Task: estimate the r2SCAN meta-GGA result for a (110)-oriented surface of FeNi₂Pt₂ in Cmmm.
Answer: work function 4.7 eV